With r2SCAN meta-GGA, we obtain for Pt2RhSb (space group P4/mmm) a Pt 5d contribution to N(EF) in states per eV per Pt atom of 0.50, a Rh 4d contribution to N(EF) in states per eV per Rh atom of 0.78, a Sb 5s contribution to N(EF) in states per eV per Sb atom of 0.021 and a Sb 5p contribution to N(EF) in states per eV per Sb atom of 0.13. With r2SCAN meta-GGA, we obtain for Nb3GaN (space group Cmcm) a Nb 4d contribution to N(EF) in states per eV per Nb atom of 0.65, a Ga 4s contribution to N(EF) in states per eV per Ga atom of 0.013, a Ga 4p contribution to N(EF) in states per eV per Ga atom of 0.12 and a N 2p contribution to N(EF) in states per eV per N atom of 0.10.